First-principles data

Q: What does GGA-PBEsol give for triclinic Hf2PdS6 in P-1?
A: The ΔEf is -1.07 eV/atom.

Q: What does SOGGA give for Sc2Pd3Sn2 in R3m (remark: doubtful: it includes the strain energy of another functional's geometry)?
A: The ΔEf is -0.90 eV/atom.